Calculations on BaMg9Al2 [I41/amd] with r2SCAN meta-GGA yield an imaginary part of the interband dielectric function at 0.5 eV of 97, an imaginary part of the interband dielectric function at 0.75 eV of 75, an imaginary part of the interband dielectric function at 1 eV of 61, an imaginary part of the interband dielectric function at 1.25 eV of 60, an imaginary part of the interband dielectric function at 1.5 eV of 46 and an imaginary part of the interband dielectric function at 2 eV of 24.

With r2SCAN meta-GGA, we obtain for CaPd$_2$ [P6$_3$/mmc, hexagonal] an energy width ΔE of the hyperbolic window of 0.00 eV and a mean ε2 over 800–2500 nm (interband only, no Drude term) of 37.

Calculations on CaAg$_2$AlF$_8$ [P2/m, monoclinic] with r2SCAN meta-GGA yield a V/N of 14.0 Å3/atom.

With r2SCAN meta-GGA, we obtain for MnCo$_3$C [Pm$\bar{3}$m, cubic] a bulk modulus of 212 GPa.

Calculations on TiCoAl [P6$_3$/mmc, hexagonal] with r2SCAN meta-GGA yield a R(450 nm) of 56 %, a R(550 nm) of 55 %, a R(633 nm) of 56 % and a R(650 nm) of 55 %.

Calculations on Sc$_3$Zr$_3$PdTe$_2$ [P$\bar{6}$2m, hexagonal] with r2SCAN meta-GGA yield a Zr quadrupolar coupling magnitude of 22.2 MHz, a max. NQR freq. (Zr) of 6.04 MHz, a Pd-site V$_{zz}$ of 17.8 ×10²¹ V/m², a η of the EFG at Pd of 0.00, a Pd quadrupolar coupling magnitude of 285 MHz and a max. NQR freq. (Pd) of 85.4 MHz.

Calculations on Fe$_7$PtN$_2$ [Fm$\bar{3}$m, cubic] with r2SCAN meta-GGA yield a magnetic moment of 1.95 μB per atom.

With r2SCAN meta-GGA, we obtain for NbRhCu [I4mm, tetragonal] an average volume of niobium atoms by Bader partitioning of 13.2 Å^3, an average volume of rhodium atoms by Bader partitioning of 17.6 Å^3 and an average volume of copper atoms by Bader partitioning of 13.1 Å^3.

With HSE06 hybrid DFT, we obtain for Sr2CoMoO6 [Fm-3m, #225] a magnitude of the largest Co magnetic moment within atomic spheres of 2.62 Bohr magnetons.

With r2SCAN+U+rVV10 shifted to the HSE06 gap, we obtain for K2NiCl4 [I4/mmm] an ordinary index n$_o$ at 589 nm (E ⊥ c) of 1.77 and a refractive index n$_c$ at 589 nm of 1.73.

Calculations on SrCu$_4$Ga$_6$ [P$\bar{6}$m2, hexagonal] with r2SCAN meta-GGA yield an imaginary part of the interband dielectric function at 0.5 eV of 146, an imaginary part of the interband dielectric function at 0.75 eV of 76, an imaginary part of the interband dielectric function at 1 eV of 66, an imaginary part of the interband dielectric function at 1.25 eV of 46, an imaginary part of the interband dielectric function at 1.5 eV of 37 and an imaginary part of the interband dielectric function at 2 eV of 24.

Calculations on TaNbW [Fmm2, orthorhombic] with r2SCAN meta-GGA (remark: metallic, and in good metals electrons carry most of the heat) yield a K/G of 3.88, a longitudinal sound velocity v$_L$ of 4.51 km/s, a shear-wave speed c$_s$ of 1.98 km/s, a v$_m$ of 2.23 km/s, a Debye temperature θ$_D$ of 257 K and a minimum lattice contribution to the thermal conductivity of 0.71 W/m-K.